Simulation summary

## Cu₂ScY in P4/mmm
r2SCAN results
bulk modulus: 83 GPa

## PdCoFe in I4mm
EAM (force field) results
bulk modulus: 165 GPa

## Bi₅SrBaSb in P4/mmm
MACE-MPA-0 (machine-learned potential) results
bulk modulus: 43 GPa

## ordered PdGe₀.₅Si₀.₅ in Pmn2₁
SevenNet-l3i5 (machine-learned potential) results
bulk modulus: 136 GPa

## InAlP₆O₁₈ in P1
MACE-MPA-0 (machine-learned potential) results
bulk modulus: 57 GPa

## HfWO4 in P-1
PET-OMAD-S (machine-learned potential) results
bulk modulus: 241 GPa

## ordered Sn₀.₅Si₀.₅O₂ in Cmmm
LDA results
bulk modulus: 248 GPa

## ordered Si₀.₃₇₅Ge₀.₆₂₅ in P4̄3m
LDA results
bulk modulus: 83 GPa

## Si₅C₃ in P4̄3m
r2SCAN+rVV10 results
bulk modulus: 171 GPa

## Nb3VC2N2 in P-6m2
PET-MAD-S 1.6 (machine-learned potential) results
bulk modulus: 221 GPa

## Al₅LiO₈ in Pmna
rigid-ion Morse (force field) results
bulk modulus: 242 GPa

## Ti3GeN4O2 in P1
MACE-MPA-0 (machine-learned potential) results
bulk modulus: 59 GPa

## Li2BiAsO6 in R3
MACE-MPA-0 (machine-learned potential) results
bulk modulus: 65 GPa

## GaAl2AsSb2 in Imm2
MACE-MPA-0 (machine-learned potential) results
bulk modulus: 54 GPa

## CoFeB₂ in Amm2
SevenNet-l3i5 (machine-learned potential) results
bulk modulus: 278 GPa

## ordered GaTe₀.₅Se₀.₅ in P6̄m2
r2SCAN+D4 results
bulk modulus: 27 GPa

## CrTiH in Amm2
PET-OMat-S (machine-learned potential) results
bulk modulus: 169 GPa

## BiSbTe₃ in R3m
LDA results
bulk modulus: 42 GPa

## chalcopyrite AlAgTe₂
PET-OMAD-S (machine-learned potential) results
bulk modulus: 47 GPa

## RuIrSe₄ in P2₁/c
MACE-MPA-0 (machine-learned potential) results
bulk modulus: 168 GPa

## Pt₂PdCs₂S₄ in C2/m
PBEsol results
bulk modulus: 24 GPa

## MoTiS₄ in P6̄m2
GFN1-xTB (tight binding) results
remark: doubtful: it relaxed to a cell whose proportions differ from the given one's by over 8%
bulk modulus: 55 GPa

## Cd3ZnCl8 in C2/m
MACE-MPA-0+D3(BJ) (machine-learned potential) results
bulk modulus: 20 GPa

## ordered In₀.₅Ga₀.₅Sb in P3m1
PET-MAD-S 1.6+D3(BJ) (machine-learned potential) results
bulk modulus: 46 GPa

## Y6GaB2Pb in P4/mmm
PET-OMAD-S (machine-learned potential) results
bulk modulus: 62 GPa

## ordered Sn₀.₃₇₅Si₀.₆₂₅ in Pm
MACE-MPA-0 (machine-learned potential) results
bulk modulus: 69 GPa

## Mg4ZnO5 in I4/m
PBEsol results
bulk modulus: 166 GPa

## ordered HfSe₁.₇₅Te₀.₂₅ in Pm
SevenNet-0+D3(BJ) (machine-learned potential) results
bulk modulus: 38 GPa

## Sc₂GaInO₆ in R3
SevenNet-l3i5 (machine-learned potential) results
bulk modulus: 172 GPa

## Sc4PdPt3Sb4 in P-43m
PBEsol results
bulk modulus: 121 GPa

## Li2GaInO4 in C2221
SevenNet-l3i5 (machine-learned potential) results
bulk modulus: 71 GPa

## Sc2Ga2SiO8 in C2/m
SevenNet-0 (machine-learned potential) results
bulk modulus: 149 GPa